Calculated properties

At the HSE06 hybrid DFT level, the (001) surface of MgSe2 (space group Pnnm) (ending in MgSe2 over MgSe2, from the bulk band edges) shows an ionization potential of 5.8 eV.

At the r2SCAN meta-GGA level, the (010) face of triclinic ordered Ge0.3125Si0.6875 (space group P1) (top layer Si, then Ge, Si, Si and Ge) shows a work function of 4.4 eV.